Computed values

NiWSe4 (P2/c)
functional: DFT-PBEsol
lowest optical phonon at the zone centre (negative if imaginary): 44.77 cm⁻¹

MgGeP2 (I-42d), +0.75% [100]/[001] shear strain
functional: DFT-PBEsol
lowest optical phonon at the zone centre (negative if imaginary): 99.19 cm⁻¹

ScPd2Ag (P4/mmm)
functional: DFT-PBEsol
lowest optical phonon at the zone centre (negative if imaginary): 132.7 cm⁻¹

HfPtGe (P63mc)
functional: PET-MAD-S 1.6 (machine-learned potential)
lowest optical phonon at the zone centre (negative if imaginary): 74.57 cm⁻¹

Mg4Sb2O (I4/mmm), with the lattice vectors of Mg4Bi2O
functional: DFT (r2SCAN)
lowest optical phonon at the zone centre (negative if imaginary): 88.66 cm⁻¹

ordered HgS0.75Se0.25 (I4/mmm)
functional: DFT-PBEsol
lowest optical phonon at the zone centre (negative if imaginary): 41.90 cm⁻¹

ordered Mg0.25Cd0.75S (P-43m), under biaxial strain of -2.4% in the (001) plane
functional: DFT (r2SCAN)
lowest optical phonon at the zone centre (negative if imaginary): 52.03 cm⁻¹

AlCu (P6/mmm), -1.2% strain applied along the [1-100] axis
functional: DFT-PBEsol
lowest optical phonon at the zone centre (negative if imaginary): 68.61 cm⁻¹

MgHgS2 (Cm)
functional: DFT-PBEsol
lowest optical phonon at the zone centre (negative if imaginary): 25.70 cm⁻¹

Ga2PN (P4/mmm), under biaxial strain of +2.4% in the (001) plane
functional: DFT (r2SCAN)
remark: doubtful
lowest optical phonon at the zone centre (negative if imaginary): -279.1 cm⁻¹

InBiO4 (Cmmm), +1.5% biaxial strain parallel to (001), zero out-of-plane strain
functional: SevenNet-l3i5 (machine-learned potential)
lowest optical phonon at the zone centre (negative if imaginary): 99.89 cm⁻¹

Pd2Cl5F3 (Cm)
functional: DFT (r2SCAN)
lowest optical phonon at the zone centre (negative if imaginary): 68.25 cm⁻¹

Mg2IrSi2 (P4/mbm)
functional: DFT-PBEsol
lowest optical phonon at the zone centre (negative if imaginary): 54.49 cm⁻¹

NaCl-type ScSe, +1.5% biaxial strain parallel to (110), zero out-of-plane strain
functional: hybrid DFT (HSE06)
lowest optical phonon at the zone centre (negative if imaginary): 223.8 cm⁻¹

L10 VIr, under biaxial strain of -0.5% in the (100) plane
functional: DFT (r2SCAN)
lowest optical phonon at the zone centre (negative if imaginary): 177.2 cm⁻¹

ZrPt2S2Te4 (P3m1), +2.25% biaxial strain parallel to (0001), zero out-of-plane strain
functional: rVV10
lowest optical phonon at the zone centre (negative if imaginary): 20.57 cm⁻¹

Ag3Bi (Pmmn)
functional: DFT-PBEsol
lowest optical phonon at the zone centre (negative if imaginary): 40.95 cm⁻¹

ordered In0.8Ga0.2P (I-4)
functional: rev-vdW-DF2
remark: doubtful: the result may have an error that comes from the set-up or the analysis
lowest optical phonon at the zone centre (negative if imaginary): -96.47 cm⁻¹

ordered GaTe0.5Se0.5 (P-6m2), -1.2% strain applied along the [11-20] axis
functional: vdW-DF2
lowest optical phonon at the zone centre (negative if imaginary): 11.07 cm⁻¹

AgTaW2Mo4 (P4/mmm)
functional: PET-MAD-S 1.6 (machine-learned potential)
lowest optical phonon at the zone centre (negative if imaginary): 106.2 cm⁻¹

AuSCl (P-1)
functional: rVV10
lowest optical phonon at the zone centre (negative if imaginary): 53.41 cm⁻¹

ZrZnAl2 (P4/mmm), with the lattice vectors of ZrAuAl2
functional: hybrid DFT (HSE06)
lowest optical phonon at the zone centre (negative if imaginary): 141.6 cm⁻¹

BaZnSnSi2 (I-4m2)
functional: PET-MAD-S 1.6 (machine-learned potential)
lowest optical phonon at the zone centre (negative if imaginary): 89.24 cm⁻¹

Sr2AgAuO4 (C2/m), +1% biaxial strain parallel to (100), zero out-of-plane strain
functional: hybrid DFT (HSE06)
lowest optical phonon at the zone centre (negative if imaginary): 61.99 cm⁻¹

ordered Cs0.5K0.5CaAs (P4mm)
functional: DFT-PBEsol
lowest optical phonon at the zone centre (negative if imaginary): 44.93 cm⁻¹
mean electronic relative permittivity: 6.152
long-wavelength refractive index (mean over directions): 2.480

NbRh5 (Cmmm), +2.4% biaxial strain in the (001) plane
functional: PET-OMAD-S (machine-learned potential)
lowest optical phonon at the zone centre (negative if imaginary): 121.1 cm⁻¹

ordered In0.5Ga0.5Sb (P3m1)
functional: PET-OMAD-S (machine-learned potential)
lowest optical phonon at the zone centre (negative if imaginary): 33.65 cm⁻¹
mean lattice thermal conductivity at 300 K: 8.707 W/(m K)
lattice thermal conductivity across the c axis at 300 K: 8.832 W/(m K)
lattice thermal conductivity along the c axis at 300 K: 8.458 W/(m K)
mean lattice thermal conductivity at 300 K with a single isotope of each element: 8.777 W/(m K)
measured: In0.5Ga0.5Sb (alloy, F-43m): thermal conductivity = 0.053 W/(cm K) (polycrystal, 300 K)

TaW2Ga (P4/mmm)
functional: hybrid DFT (HSE06)
lowest optical phonon at the zone centre (negative if imaginary): 120.7 cm⁻¹

Ag2HgGeSSe3 (Cm), +1% biaxial strain parallel to (001), zero out-of-plane strain
functional: DFT-PBEsol
lowest optical phonon at the zone centre (negative if imaginary): 22.52 cm⁻¹

Ti4TaCo3 (P4/mmm)
functional: DFT (r2SCAN)
lowest optical phonon at the zone centre (negative if imaginary): 70.03 cm⁻¹

MoPt2Ni (P4/mmm)
functional: HSE12s
remark: doubtful: differences from other cells or methods may come from unequal k-meshes, smearings or other settings
lowest optical phonon at the zone centre (negative if imaginary): 95.69 cm⁻¹

CaCu5-type SrPt5, +2.4% biaxial strain parallel to (10-10), zero out-of-plane strain
functional: DFT (r2SCAN)
lowest optical phonon at the zone centre (negative if imaginary): 53.74 cm⁻¹